Calculations on BrRb in Fm-3m (in the RbI lattice) with GGA-PBE yield a computed lowest direct bandgap of 3.767 eV. As measured, unstrained BrRb (rocksalt, Fm-3m) has a band gap of 7.4 eV.
Calculations on MgO3Sn in R32 with PBE0@PBE yield a computed lowest direct bandgap of 4.770 eV.